[r2SCAN+rVV10] bare β-Ga2O3(010), Br atom (bonded to 2 Ga of the surface) of reacted HBr (split into Br (on Ga) and H (on O)), coverage 0.73 per nm² (remark: the surface is metastable, as it has a lower form; other products may be lower): length of the shortest bond from bromine to surface gallium = 2.41 Å, largest Br(adsorbate)–Ga(surface) bond distance = 2.57 Å, height relative to the topmost heavy atom of the surface before adsorption = 1.8 Å